Calculated properties

formula & space group & system & theory & remark & result & observed \\
\hline
AgAu$_{4}$Sn$_{3}$ & Pmm2 & -1% strain applied along the [001] axis & r²SCAN & without LO-TO splitting & highest optical phonon frequency at Γ 168 cm^-1 & - \\
BaBi$_{2}$Mn$_{2}$ & I4/mmm & pressurized to 1.5 GPa & HISS & - & cell volume per atom 30.0 Å3/atom & - \\
AsB$_{4}$N$_{2}$P & R3m & +2.4% axial strain along [11-20] at fixed cross-section & r²SCAN & - & lowest q = 0 optical phonon frequency ν$_{opt}$ (minus sign if imaginary) 158.8 cm^-1 & - \\
LuGaAl2O6 & R3m & - & MACE-MPA-0 (machine-learned potential) & - & B$_{0}$ 194 GPa & - \\
MgO$_{3}$V & Cmcm & -3% strain applied along the [001] axis & r²SCAN & without LO-TO splitting & highest optical phonon frequency at Γ 993 cm^-1 & - \\
Ga$_{2}$GeRb$_{2}$Si & P-6m2 & ε$_{biax}$ = +3% in the (0001) plane & B1WC & - & calculated electronic band gap 0.50 eV & - \\
Mn$_{3}$Nb$_{2}$Sn & R-3m & - & mBEEF & - & DOS within ~0.2 eV of E$_{F}$ 0.854 states/eV per atom; degree of spin polarisation around E$_{F}$ -29.34 %; largest atomic spin magnetic moment 2.681 Bohr magnetons & - \\
Ba$_{4}$OSe$_{3}$ & R-3m & - & GGA-PBEsol & - & elastic constant C$_{13}$ 32.50 GPa; elastic constant C$_{33}$ 69.40 GPa; elastic constant C$_{44}$ 31.54 GPa; Hill-averaged Poisson ratio 0.338; longitudinal wave speed c$_{L}$ in a polycrystal 3.500 km/s; S-wave velocity of the polycrystalline material 1.731 km/s & - \\
SnSi3 & P-6m2 & - & GFN1-xTB (tight binding) & - & cell volume per atom 24.2 Å3/atom & - \\
Ge$_{3}$Mg$_{4}$Sr & P4/mmm & - & LDA & - & cell volume per atom 21.6 Å3/atom & - \\
delafossite CoO$_{2}$Pt & - & pressurized to 15 GPa & GGA-PBEsol & - & DOS within ~0.2 eV of E$_{F}$ 0.154 states/eV per atom; average electron speed at the Fermi level 6.823 10⁵ m/s & - \\
S$_{2}$SnTe$_{2}$Zr & P3m1 & +1.5% strain applied along the [11-20] axis & LDA & - & DOS within ~0.2 eV of E$_{F}$ 0.254 states/eV per atom; strain-induced change in total energy 1.223 meV atom⁻¹; axial stress under uniaxial loading (tensile positive) 0.911 GPa & - \\
CsNa2RhCl6 & R-3 & at 8 GPa & PET-MAD-S 1.6 (machine-learned potential) & - & cell volume per atom 22.2 Å3/atom & - \\
Co2B & I4/mcm & +0.8% biaxial strain in the (001) plane & HSE & - & calculated electronic band gap 0.00 eV & unstrained Co2B (I4/mcm): band gap 0 eV (a metal, no gap) \\
Cl$_{2}$Fr$_{2}$K$_{2}$O & I4/mmm & - & HSE & without LO-TO splitting & highest optical phonon frequency at Γ 254 cm^-1 & - \\
CuPY & P-62m & - & GGA-PBEsol & - & DOS within ~0.2 eV of E$_{F}$ 0.815 states/eV per atom & - \\
Au$_{2}$HgSe$_{3}$SnTe & Cm & - & PET-OMat-S (machine-learned potential) & without LO-TO splitting & highest optical phonon frequency at Γ 205 cm^-1 & - \\
PtTi & Cmcm & - & r²SCAN & doubtful: it relaxed to a cell whose proportions differ from the given one's by over 8% & DOS within ~0.2 eV of E$_{F}$ 0.362 states/eV per atom; average electron speed at the Fermi level 3.231 10⁵ m/s; orientationally averaged unscreened plasma frequency 3.003 eV; ρ$_{0λ}$ averaged over transport directions 28.67 10⁻¹⁶ Ω m² & - \\
PdTa$_{3}$ & Cmmm & - & HSEsol & - & calculated electronic band gap 0.00 eV & - \\
Al$_{2}$GaTe$_{3}$ & C2/m & - & LDA & - & conduction-band effective mass 0.23 mₑ & - \\
AsMgPSn & R3m & - & GGA-PBEsol & - & calculated electronic band gap 0.00 eV & - \\
Li2HgPbO4 & I-42m & - & TASK & - & directional harmonic mean hole mass ⟨1/m$_{h}$*⟩⁻¹ 4.186 mₑ & - \\
CuCNSe & P63mc & on the lattice of CuCNS & r²SCAN & without LO-TO splitting & highest optical phonon frequency at Γ 2288 cm^-1 & - \\
Cd3HgZn2Te6 & P3m1 & at 1 GPa & PET-OMat-S (machine-learned potential) & without LO-TO splitting & highest optical phonon frequency at Γ 181 cm^-1 & - \\